At the ωB97M-V/SMD//B3LYP-D4 level, the first intermediate in the aqueous cleavage of the Si-H bond of Si(OH)3-H by water (helped by NH3) (3 further explicit waters, etchant at 1 mol/L, associative path; at this point: adduct) shows a WBI(Si–H_leaving) of 0.74, a charge of the central Si in Knizia's intrinsic atomic orbital scheme of 1.63 e and an IAO-derived partial atomic charge on the H being displaced of -0.33 e. At the ωB97M-V/SMD//B3LYP-D4 level, the first intermediate in the aqueous cleavage of the Si-H bond of Si(SiH3)2F-H (a cluster model of silicon) by NH2O⁻ (3 further explicit waters, etchant at 1 mol/L, associative path; at this point: adduct) shows a WBI(Si–H_leaving) of 0.90, a charge of the central Si in Knizia's intrinsic atomic orbital scheme of 0.78 e, an IAO-derived partial atomic charge on the H being displaced of -0.18 e and a Si-O Wiberg bond order (new bond) of 0.49. According to ωB97M-V/SMD//B3LYP-D4, the intermediate in the aqueous cleavage of the Si-H bond of SiH(SiH3)F-H (a cluster model of silicon) by F⁻ (3 further explicit waters, etchant at 1 mol/L, associative path; at this point: adduct) has a WBI(Si–H_leaving) of 0.90, a charge of the central Si in Knizia's intrinsic atomic orbital scheme of 0.95 e and an IAO-derived partial atomic charge on the H being displaced of -0.20 e. At the ωB97M-V/SMD//B3LYP-D4 level, the second transition state in the aqueous cleavage of the Si-H bond of Si(SiH3)2F-H (a cluster model of silicon) by acid hydrolysis with H3O⁺ (3 further explicit waters, etchant at 1 mol/L, associative path; at this point: Si-H breaks and 2 H transfers) shows a WBI(Si–H_leaving) of 0.38, a charge of the central Si in Knizia's intrinsic atomic orbital scheme of 0.96 e and an IAO-derived partial atomic charge on the H being displaced of -0.28 e.